Within PBEsol, the (11-20) surface plane of WC-type TaN (7.3 Å film) is found to have a surface energy σ of 3.4 J/m2.
Within revPBE, the (10-11) surface plane of trigonal Te (5.3 Å film) (remark: doubtful: it includes the strain energy of another functional's geometry) is found to have a surface energy σ of 0.3 J/m2.
The (001) surface plane of HfZrSi₂ in No. 14 (12.2 Å film) was studied in PBE (remark: doubtful: it includes the strain energy of another functional's geometry), where its surface energy σ equals 2.2 J/m2.
The (001) surface plane of Si-II (8.6 Å film) was studied in LDA (remark: doubtful: it includes the strain energy of another functional's geometry), where its surface energy σ equals 1.3 J/m2. In experiments on Si (Fd-3m), the surface energy is 1.23 J/m² ({111} implied).
Within PET-OMat-S+D3(BJ) (machine-learned potential), the (010) surface plane of GeSi₂N₄ in No. 11 (6.0 Å film) is found to have a surface energy σ of 2.7 J/m2.
Within PET-OMAD-S (machine-learned potential), the (110) surface of zinc-blende BP in F-43m (14.4 Å film) is found to have a surface energy σ of 2.2 J/m2.
Within rev-vdW-DF2, the (11-20) surface plane of Nb₂CP MAX phase (4.9 Å film) (remark: doubtful: it includes the strain energy of another functional's geometry) is found to have a surface energy σ of 2.7 J/m2.
Within LDA, the (010) surface plane of TiSi in No. 65 (16.4 Å film) is found to have a surface energy σ of 1.5 J/m2.
Within r²SCAN, the (11-20) surface plane of Si₃C in No. 160 (9.9 Å film) is found to have a surface energy σ of 0.9 J/m2.
The (11-20) surface plane of LaHg₂ in No. 191 (5.0 Å film) was studied in PET-MAD-S 1.6 (machine-learned potential), where its surface energy σ equals 0.7 J/m2.
The (100) surface of In5P2As2Sb in I-4m2 (6.5 Å film) was studied in PBEsol, where its surface energy σ equals 0.6 J/m2.
The (110) surface plane of CuAu-type NaBi (9.6 Å film) was studied in r²SCAN+D4 (remark: doubtful: it includes the strain energy of another functional's geometry), where its surface energy σ equals 0.3 J/m2.
Within MACE-MPA-0 (machine-learned potential), the (10-10) surface plane of SiAl₂ in No. 164 (17.2 Å film) is found to have a surface energy σ of 0.7 J/m2.
Within PW91, the (010) surface plane of Ta₃CN₂ in No. 38 (4.6 Å film) (remark: doubtful: it includes the strain energy of another functional's geometry) is found to have a surface energy σ of 3.4 J/m2.
Within MACE-MPA-0 (machine-learned potential), the (11-20) surface plane of GaAlNAs in No. 160 (3.6 Å film) is found to have a surface energy σ of 0.3 J/m2.
Within PBEsol, the (11-20) surface plane of WC-type NbN (5.9 Å film) is found to have a surface energy σ of 3.2 J/m2.
The (11-20) surface plane of Ga₃AlN₄ in No. 156 (6.3 Å film) was studied in PET-OMat-S (machine-learned potential), where its surface energy σ equals 1.8 J/m2.
The (110) surface plane of B2 TiFe (8.2 Å film) was studied in PBEsol (remark: doubtful), where its surface energy σ equals 2.9 J/m2.
Within PET-OMAD-S (machine-learned potential), the (110) surface plane of ZrTiO₄ in No. 12 (11.0 Å film) is found to have a surface energy σ of 0.8 J/m2.
Within MACE-MPA-0 (machine-learned potential), the (001) surface plane of anatase HfO₂ (7.9 Å film) is found to have a surface energy σ of 1.2 J/m2.
The (11-20) surface plane of Pb₄SnTe₅ in No. 166 (4.5 Å film) was studied in PET-OMat-S (machine-learned potential), where its surface energy σ equals 0.1 J/m2.
Within PBEsol, the (100) surface of TaV in Cmmm (6.4 Å film) (remark: doubtful: it includes the strain energy of another functional's geometry) is found to have a surface energy σ of 2.9 J/m2.
The (001) surface plane of galena (PbS) in No. 225 (15.1 Å film) was studied in r²SCAN+rVV10, where its surface energy σ equals 0.4 J/m2.
The (110) surface plane of zinc-blende InN (7.1 Å film) was studied in PBE (remark: doubtful: it includes the strain energy of another functional's geometry), where its surface energy σ equals 1.3 J/m2.